rhenium ditelluride (P-3m1) / GGA-PBEsol (remark: doubtful: it includes the strain energy of another functional's geometry) / energy relative to the 2H phase: 90.86 meV per atom